Simulation summary

We ran transition-state theory on rev-vdW-DF2//r2SCAN+rVV10 (no better than guessing on published processes) on the initial uptake of (1-ethyl-1,4-cyclohexadiene)(ethylbenzene)ruthenium with no inhibitor on a-Si3N4 (4.3 NH2/nm², 4.3 NH/nm²) vs. a-SiO2 (4.1 OH/nm²) (precursor pressure of 10 Pa) (remark: this method missed its lab check on sticking probabilities; first steps on ideal surfaces, not a film's selectivity; one patch of a glass that a learned potential made; the limits are for a further step that takes 1 s or no time; the reference surface relaxed to a lower form; the slab has a lower form; this approach missed its lab check on selectivity; uptake on Si3N4 is rough; uptake on SiO2 is rough) and found that its lower limit of log10 of the uptake rate on Si3N4 over that on SiO2 (150 °C) is -21.8, its lower limit of log10 of the uptake rate on Si3N4 over that on SiO2 (250 °C) is -17.1, its lower limit of log10 of the uptake rate on Si3N4 over that on SiO2 (350 °C) is -13.9, its upper limit of log10 of the uptake rate on Si3N4 over that on SiO2 (150 °C) is -9.6, its upper limit of log10 of the uptake rate on Si3N4 over that on SiO2 (250 °C) is -5.1 and its upper limit of log10 of the uptake rate on Si3N4 over that on SiO2 (350 °C) is -3.7.